Task: estimate the rev-vdW-DF2 result for the band of the bend of OH bonded to Si (mixed with the Si-O stretch of OH bonded to Si; motion of the slab's own bonds; the 3rd highest in wavenumber of 3 such; one mode per cell) at the reacting site after the step O-H* + SiPh(OMe)3 → O-SiPh(OMe)2* + MeOH on α-cristobalite SiO₂(101) surface with 4.9 single silanol groups per nm² (1.6 nm² cell) (remark: not checked against measurements; the product may have lower forms).
Answer: out-of-plane IR intensity per cell 0.4 km/mol